First-principles data

Br trapped at a vacancy of Ti in TiSi2 (Cmcm) (Br next to 8 Si) was studied in r²SCAN, where its vibrational energy ħω of Br in the fixed host (lowest of three modes) equals 17 meV, its vibrational energy ħω of Br in the fixed host (middle of three modes) equals 17 meV and its vibrational energy ħω of Br in the fixed host (highest of three modes) equals 24 meV.

A Br interstitial in copper (Cu) (Fm-3m) (additional low-lying site, Br in 7-fold Cu coordination, offset by 1.57 Å from the nearest unrelaxed Cu position) was studied in r²SCAN, where its vibrational energy ħω of Br in the fixed host (lowest of three modes) equals 23 meV, its vibrational energy ħω of Br in the fixed host (middle of three modes) equals 27 meV and its vibrational energy ħω of Br in the fixed host (highest of three modes) equals 27 meV.

The V_Al–Br complex in titanium trialuminide (TiAl3) (I4/mmm) (most favorable of the nonequivalent Al sites, Br surrounded by 4 Ti and 8 Al atoms) was studied in r²SCAN, where its vibrational energy ħω of Br in the fixed host (lowest of three modes) equals 18 meV, its vibrational energy ħω of Br in the fixed host (middle of three modes) equals 20 meV and its vibrational energy ħω of Br in the fixed host (highest of three modes) equals 20 meV.

Br migration by the interstitial mechanism in Pd (Fm-3m) (at the highest saddle for diffusion in three dimensions, Br next to 6 Pd, host Pd displaced off the lattice sites) was studied in r²SCAN (remark: run without spin, though r2SCAN would give the crystal moments), where its vibrational energy ħω of Br in the fixed host (lower of two modes across the path) equals 18 meV and its vibrational energy ħω of Br in the fixed host (higher of two modes across the path) equals 41 meV.

Within r²SCAN, interstitial Br in TiAlN2 (I41/amd) (most stable site, Br takes a site of N and pushes that atom out, Br next to 3 Al and 3 Ti and 8 N, host N displaced off the lattice sites) is found to have a vibrational energy ħω of Br in the fixed host (lowest of three modes) of 29 meV, a vibrational energy ħω of Br in the fixed host (middle of three modes) of 32 meV and a vibrational energy ħω of Br in the fixed host (highest of three modes) of 37 meV.